First-principles data

With ωB97M-V/SMD//B3LYP-D4, we obtain for the second transition state in the aqueous cleavage of the Si-O bond of Si(CH3)2(OH)-OSi(OH)3 (a cluster model of a low-k organosilicate) by water (helped by NH3) (3 further explicit waters, etchant at 1 mol/L, associative path; at this point: Si-O breaks) a Wiberg bond index of the Si–O bond to the leaving group of 0.22, a charge of the central Si in Knizia's intrinsic atomic orbital scheme of 1.67 e and an IAO-derived partial atomic charge on the O being displaced of -1.06 e. Calculations on the first transition state in the aqueous cleavage of the Si-O bond of SiF3-OZr(OH)3 (a cluster model of a silicate of Zr) by HF2⁻ (3 further explicit waters, etchant at 1 mol/L, associative path; at this point: Si-F forms) with ωB97M-V/SMD//B3LYP-D4 yield a Wiberg bond index of the Si–O bond to the leaving group of 0.88, a charge of the central Si in Knizia's intrinsic atomic orbital scheme of 2.06 e, an IAO-derived partial atomic charge on the O being displaced of -0.96 e and a WBI of the forming Si–F bond of 0.14. Calculations on the third intermediate in the aqueous cleavage of the Si-O bond of SiF3-OSi(OH)3 (a cluster model of SiO2) by water (2 further explicit waters, in pure water, associative path; at this point: adduct) with ωB97M-V/SMD//B3LYP-D4 yield a Wiberg bond index of the Si–O bond to the leaving group of 0.41, a charge of the central Si in Knizia's intrinsic atomic orbital scheme of 2.04 e and an IAO-derived partial atomic charge on the O being displaced of -0.87 e. Calculations on the second transition-state structure for breaking the Si-O bond between Si(OSiH3)F2 and OSiH3 in a SiO2 cluster model through acid hydrolysis by H3O⁺ in aqueous solution (1 further explicit water, etchant at 1 mol/L, associative path; at this point: H transfer) with ωB97M-V/SMD//B3LYP-D4 yield a Wiberg bond index of the Si–O bond to the leaving group of 0.49, a charge of the central Si in Knizia's intrinsic atomic orbital scheme of 2.02 e and an IAO-derived partial atomic charge on the O being displaced of -0.90 e. With ωB97M-V/SMD//B3LYP-D4, we obtain for the second transition state in the aqueous cleavage of the Si-O bond of Si(OSiH3)2(O⁻)-OSiH3 (a cluster model of SiO2 in an alkali) by HF with H3O⁺ (3 further explicit waters, etchant at 1 mol/L, its parts already together, associative path; at this point: H transfer) a Wiberg bond index of the Si–O bond to the leaving group of 0.43, a charge of the central Si in Knizia's intrinsic atomic orbital scheme of 1.90 e and an IAO-derived partial atomic charge on the O being displaced of -0.90 e. With ωB97M-V/SMD//B3LYP-D4, we obtain for the second intermediate along the pathway by which H3PO4 breaks the Si–O bond of Si(OSiH3)F2-OSiH3 (a cluster representing SiO2) in water (2 further explicit waters, etchant at 1 mol/L, associative path; at this point: adduct) a Wiberg bond index of the Si–O bond to the leaving group of 0.42, a charge of the central Si in Knizia's intrinsic atomic orbital scheme of 1.99 e and an IAO-derived partial atomic charge on the O being displaced of -0.85 e. With ωB97M-V/SMD//B3LYP-D4, we obtain for the first intermediate of Si-O bond rupture by H2O in Si(OH)F2-OSiH3 (cluster representation of SiO2) in aqueous solution (2 further explicit waters, in pure water, associative path; at this point: adduct) a Wiberg bond index of the Si–O bond to the leaving group of 0.69, a charge of the central Si in Knizia's intrinsic atomic orbital scheme of 1.96 e and an IAO-derived partial atomic charge on the O being displaced of -1.02 e. Calculations on the second intermediate in the aqueous cleavage of the Si-O bond of Si(OH)3-OAl(OH)3⁻ (a cluster model of a silicate of Al) by OH⁻ (3 further explicit waters, etchant at 1 mol/L, associative path; at this point: adduct) with ωB97M-V/SMD//B3LYP-D4 (remark: continuum solvation is poor at so high a charge) yield a Wiberg bond index of the Si–O bond to the leaving group of 0.44. With ωB97M-V/SMD//B3LYP-D4, we obtain for intermediate II of the aqueous-phase hydrolysis of Si–O in SiF3–OSiH3 (SiO2 cluster) (1 further explicit water, in pure water, associative path; at this point: adduct) a Wiberg bond index of the Si–O bond to the leaving group of 0.40, a charge of the central Si in Knizia's intrinsic atomic orbital scheme of 2.04 e and an IAO-derived partial atomic charge on the O being displaced of -0.85 e. With ωB97M-V/SMD//B3LYP-D4, we obtain for the second intermediate in the aqueous cleavage of the Si-O bond of Si(OH)F2-OSiH3 (a cluster model of SiO2) by water (1 further explicit water, in pure water, associative path; at this point: adduct) a Wiberg bond index of the Si–O bond to the leaving group of 0.56, a charge of the central Si in Knizia's intrinsic atomic orbital scheme of 1.96 e and an IAO-derived partial atomic charge on the O being displaced of -0.94 e. Calculations on the reaction intermediate for Si–O bond cleavage by HF2⁻ in the SiO2 cluster model Si(OH)3-OSiH3 in aqueous solution (6 further explicit waters, etchant at 1 mol/L, associative path; at this point: adduct) with ωB97M-V/SMD//B3LYP-D4 yield a Wiberg bond index of the Si–O bond to the leaving group of 0.53, a charge of the central Si in Knizia's intrinsic atomic orbital scheme of 1.90 e, an IAO-derived partial atomic charge on the O being displaced of -1.03 e and a Wiberg bond index (WBI) for the new Si-F bond of 0.48. With ωB97M-V/SMD//B3LYP-D4, we obtain for the first transition state in the aqueous cleavage of the Si-O bond of Si(OH)3-OAs(OH)2 (a cluster model of arsenic-doped oxide) by two HF (3 further explicit waters, etchant at 1 mol/L, its parts already together, associative path; at this point: Si-F forms) a Wiberg bond index of the Si–O bond to the leaving group of 0.66, a charge of the central Si in Knizia's intrinsic atomic orbital scheme of 1.90 e, an IAO-derived partial atomic charge on the O being displaced of -0.96 e and a WBI of the forming Si–F bond of 0.22. With ωB97M-V/SMD//B3LYP-D4, we obtain for the fourth transition state in the aqueous cleavage of the Si-O bond of Si(NH2)2(OH)-OSiH3 (a cluster model of silicon oxynitride) by HF with HCl (3 further explicit waters, etchant at 1 mol/L, its parts already together, associative path; at this point: Si-O forms) a Wiberg bond index of the Si–O bond to the leaving group of 0.67, a charge of the central Si in Knizia's intrinsic atomic orbital scheme of 1.89 e, an IAO-derived partial atomic charge on the O being displaced of -1.02 e and a WBI of the forming Si–O bond of 0.07. With ωB97M-V/SMD//B3LYP-D4, we obtain for the first intermediate in the aqueous cleavage of the Si-O bond of SiF-O at a corner of the prism Si6O9, on the edge between its two triangles, whose other corners bear H (a cluster model of SiO2) by H3PO4 (3 further explicit waters, etchant at 1 mol/L, associative path; at this point: adduct) a Wiberg bond index of the Si–O bond to the leaving group of 0.65, a charge of the central Si in Knizia's intrinsic atomic orbital scheme of 1.92 e and an IAO-derived partial atomic charge on the O being displaced of -1.01 e. With ωB97M-V/SMD//B3LYP-D4, we obtain for the first transition state in the aqueous cleavage of the Si-O bond of Si(CH3)(OH)2-OSi(OH)3 (a cluster model of a low-k organosilicate) by HF2⁻ with NH4⁺ (3 further explicit waters, etchant at 1 mol/L, its parts already together, associative path; at this point: Si-F forms and 2 H transfers) a Wiberg bond index of the Si–O bond to the leaving group of 0.70, a charge of the central Si in Knizia's intrinsic atomic orbital scheme of 1.81 e, an IAO-derived partial atomic charge on the O being displaced of -1.01 e and a WBI of the forming Si–F bond of 0.23. Calculations on the third transition state in the aqueous cleavage of the Si-O bond of Si(OH)3-OB(OH)2 (a cluster model of borosilicate glass) by two HF (3 further explicit waters, etchant at 1 mol/L, its parts already together, associative path; at this point: Si-O breaks) with ωB97M-V/SMD//B3LYP-D4 yield a Wiberg bond index of the Si–O bond to the leaving group of 0.21, a charge of the central Si in Knizia's intrinsic atomic orbital scheme of 1.96 e and an IAO-derived partial atomic charge on the O being displaced of -0.71 e.